compound, space group, system, method, result, observed
L12 CoNi3, -, -, DFT-PBEsol, net magnetization 0.90 μ_B/atom, "CoNi3 (Fm-3m): saturation moment per atom = 0.9 μB (extrapolated to 0 K and infinite field, magnetic induction)"
FeMn3Te4, C2/m, -, MACE-MPA-0 (machine-learned potential), atomic volume 22.5 Å³ per atom, -
Ge3Si7, Imm2, +3% biaxial strain in the (001) plane, DFT (r2SCAN), unit-cell edge length a 4.013 Å; unit cell dimension b 20.04 Å; unit-cell parameter c 5.381 Å; volumetric mass density 3.182 g/cm3; average nearest-neighbor distance 2.395 Å; smallest first-neighbour distance of germanium 2.426 Å, -
MnS, Cmc2_1, +1.5% shear strain between [100] and [010], DFT-PBEsol, average nearest-neighbor distance 2.315 Å; smallest first-neighbour distance of sulfur 2.315 Å; first-shell S bond distance (max.) 2.333 Å, -